First-principles data

Task: estimate the DD-PBE0 on HSE06 geometries result for Cl on N's site in wurtzite AlN in P63mc (charge -1, spin 1/2, about Cs symmetry, nucleus: Al with 4 N at 1.83 to 1.90 Å, 5.22 Å from the atom with the most spin, mean of 4 alike).
Answer: ²⁷Al nuclear quadrupole coupling constant (NQCC) -3.75 MHz and local spin population from Voronoi analysis 0.005 electrons

Task: estimate the PBEsol on HSE06 geometries result for a nitrogen–nitrogen defect pair (NO–NO) in α-Al<sub>2</sub>O<sub>3</sub> (charge -1, spin 1/2, about C1 symmetry, nucleus: Al with 5 O at 1.86 to 2.01 Å and 1 N at 1.87 Å, 1.87 Å from the atom with the most spin).
Answer: ²⁷Al nuclear quadrupole coupling constant (NQCC) -7.70 MHz and local spin population from Voronoi analysis 0.003 electrons